Calculated properties

With r2SCAN+U, we obtain for KBa2CoO5 in P-1, triclinic an atomic volume of 18 Å³/atom.
With PBE, we obtain for Pb6Ge4Te5S5 in Cm, monoclinic a D_calc of 6.85 g/cm³, a formation energy with respect to competing phases of 29 meV/atom and an E_coh of 3.34 eV/atom.